bare monoclinic HfO2(-111), ordered monolayer of the thiol C18H38S (R-SH → RS* + H*, R = octadecyl, H* on a surface anion) | BEEF-vdW on rev-vdW-DF2 geometries (remark: this kind of calculation missed its lab check; at one density or more, protons moved, so the layer isn't quite the equation's product) | packing density with the lowest energy per molecule (out of 2.29 and 4.58): 2.29 molecules/nm²
clean Cu2O(111), ordered monolayer of the thiol C12H23F3S (R-SH → RS* + H*, R = 12,12,12-trifluorododecyl, H* on a surface anion) | optB88-vdW on rev-vdW-DF2 geometries (remark: this kind of calculation missed its lab check; a non-stoichiometric surface may be more stable; at one density or more, includes a rearrangement of the surface) | packing density with the lowest energy per molecule (out of 2.15 and 3.23): 2.15 molecules/nm²
pristine (111) facet of Cu, ordered monolayer of the phosphonic acid C4H11O3P (R-PO(OH)2 → RPO3* + H2, R = butyl) | rev-vdW-DF2 (remark: this kind of calculation missed its lab check; at one density or more, includes a rearrangement of the surface; at one density or more, without spin, though the layer may be magnetic) | packing density with the lowest energy per molecule (out of 3.64, 4.55 and 5.21): 4.55 molecules/nm²
bare W(110), ordered monolayer of the carboxylic acid C7H6O2 (R-COOH → RCOO* + ½ H2, R = phenyl) | rev-vdW-DF2 (remark: this kind of calculation missed its lab check; at one density or more, a carboxylate has bent over, and binds through its carbon too) | packing density with the lowest energy per molecule (out of 3.54, 4.04 and 4.72): 3.54 molecules/nm²
pristine (110) facet of Ta, ordered monolayer of the thiol C4H10S (R-SH → RS* + ½ H2, R = butyl) | rev-vdW-DF2 (remark: this kind of calculation missed its lab check) | packing density with the lowest energy per molecule (out of 3.72, 4.35 and 5.21): 3.72 molecules/nm²
pristine (110) facet of Mo, ordered monolayer of the alcohol C12H26O (R-OH → RO* + ½ H2, R = dodecyl) | rev-vdW-DF2 (remark: this kind of calculation missed its lab check) | packing density with the lowest energy per molecule (out of 3.58, 4.09 and 4.77): 3.58 molecules/nm²
α-quartz SiO2(0001) with 9.7 geminal silanols per nm², ordered monolayer of the aminosilane C15H35NOSi (O-H* + R-SiMe2(NMe2) → O-SiMe2R* + HNMe2, R = 11-hydroxyundecyl) | r2SCAN+rVV10 on rev-vdW-DF2 geometries (remark: this kind of calculation missed its lab check) | packing density with the lowest energy per molecule (out of 1.95, 2.44 and 3.25): 1.95 molecules/nm²
bare TiN(100), ordered monolayer of the phosphonic acid C8H19O3P (R-PO(OH)2 → RPO3H* + ½ H2, R = octyl) | r2SCAN+rVV10 on rev-vdW-DF2 geometries (remark: this kind of calculation missed its lab check) | packing density with the lowest energy per molecule (out of 3.2, 3.74 and 4.48): 4.48 molecules/nm²